Relaxed structures from a DFT study of Al on Sn's site next to Ta on Sn's site in SnO2 (P42/mnm)

They can include metastable forms, forms that only their symmetry keeps from distorting, and reference structures, such as a clean host or a free molecule. Many lattices were held, and may come from another functional. Learned potentials proposed many of the starting structures, and made any amorphous part.

A supercell with the defect (1 Al, 80 O, 38 Sn and 1 Ta atoms, charge +1, net moment 1 μB), relaxed in HSE06:
120
Lattice="9.5191 -4.7596 -6.4013 -4.7596 -9.5191 6.4013 -9.5191 4.7596 -6.4013" pbc="T T T"
O 0.901 -0.902 -11.112
O 1.45 -3.31 -9.594
O -1.408 -1.417 -9.599
O -3.295 1.461 -9.595
O -3.839 -5.678 -8.002
O -0.916 -3.819 -8.002
O 3.86 -3.833 -8.01
Sn 2.385 -2.394 -8.001
Sn -2.342 -2.336 -7.974
O -3.813 -0.901 -8.002
O 0.895 -0.895 -7.997
O -5.676 0.917 -7.997
Sn -4.758 -9.517 -6.377
O -3.316 -8.061 -6.385
O -1.468 -6.214 -6.407
O 3.301 -6.211 -6.401
Sn 0 -4.762 -6.403
Sn 4.763 -4.752 -6.398
Sn -4.749 -4.745 -6.402
O -3.275 -3.274 -6.403
O 1.462 -3.313 -6.411
O 6.254 -3.317 -6.399
O -6.215 -1.46 -6.401
O -1.368 -1.356 -6.4
Al 0.1 -0.101 -6.442
Sn -4.756 -0.005 -6.398
O -8.072 1.454 -6.386
O -3.293 1.464 -6.396
O 0.897 -0.897 -4.893
O -0.951 -8.589 -4.792
O 3.84 -8.593 -4.798
Sn -7.133 -7.129 -4.795
Sn -2.379 -7.121 -4.797
Sn 2.375 -7.135 -4.8
Sn 7.134 -7.143 -4.798
O -3.837 -5.678 -4.796
O 0.906 -5.689 -4.796
O 5.696 -5.673 -4.795
O -5.677 -3.834 -4.806
O -0.919 -3.837 -4.803
O 3.837 -3.826 -4.8
Sn -7.147 -2.382 -4.802
Sn 2.358 -2.365 -4.81
Sn -2.333 -2.348 -4.826
O -8.614 -0.931 -4.803
O -3.811 -0.911 -4.809
O -5.67 0.928 -4.798
Sn -7.147 2.373 -4.791
O -5.658 -8.615 -4.701
O -1.468 -10.973 -3.193
Sn -0.022 -9.501 -3.186
Sn 4.778 -9.504 -3.204
O -3.345 -8.104 -3.195
O 1.448 -8.058 -3.197
O 6.241 -8.035 -3.181
O -6.21 -6.209 -3.192
O -1.487 -6.235 -3.174
O 3.302 -6.215 -3.198
Sn -9.524 -4.766 -3.203
Sn -0.014 -4.769 -3.195
Sn 4.758 -4.754 -3.204
Sn -4.75 -4.734 -3.201
O -8.066 -3.307 -3.2
O -3.28 -3.278 -3.215
O 1.435 -3.288 -3.202
O -11.006 -1.475 -3.217
O -6.216 -1.46 -3.205
O -1.442 -1.422 -3.216
Sn 0.085 -0.084 -3.195
Sn -9.537 -0.016 -3.201
Sn -4.751 -0.009 -3.205
O -3.256 1.436 -3.231
Ta -4.767 -9.509 -3.106
Sn 2.41 -11.915 -1.609
O 0.936 -10.451 -1.612
O -5.643 -8.635 -1.633
O -0.956 -8.611 -1.586
O 3.839 -8.602 -1.604
Sn -2.43 -7.17 -1.57
Sn -7.131 -7.139 -1.599
Sn 2.377 -7.139 -1.599
O -8.61 -5.684 -1.591
O -3.854 -5.691 -1.601
O 0.912 -5.681 -1.595
O -10.47 -3.837 -1.612
O -5.674 -3.827 -1.598
O -0.928 -3.83 -1.596
Sn -11.914 -2.375 -1.605
Sn -7.143 -2.378 -1.601
Sn -2.376 -2.369 -1.603
Sn 2.388 -2.404 -1.591
O -8.613 -0.932 -1.604
O -3.822 -0.913 -1.6
O 0.942 -0.944 -1.563
O -1.454 -10.989 -0.011
O 3.331 -10.997 0.002
Sn 0.004 -9.535 -0.003
O -3.414 -8.144 0.003
O 1.454 -8.068 -0.003
O -10.993 -6.212 0.014
O -6.22 -6.214 0.005
O -1.492 -6.24 0
Sn -0.017 -4.769 0.003
Sn -9.552 -4.737 -0.008
Sn -4.757 -4.75 0.001
O -8.071 -3.3 0
O -3.297 -3.294 -0.002
O -1.448 -1.447 0.017
O -5.651 -8.626 1.429
O 0.924 -10.447 1.6
O -0.937 -8.617 1.593
Sn -2.414 -7.185 1.576
Sn -7.209 -7.061 1.587
O -3.84 -5.686 1.594
O -8.636 -5.645 1.602
O -0.928 -3.832 1.605
O -1.485 -10.967 3.201
O -3.347 -8.068 3.184
O -6.187 -6.245 3.169
O -5.651 -8.623 4.781
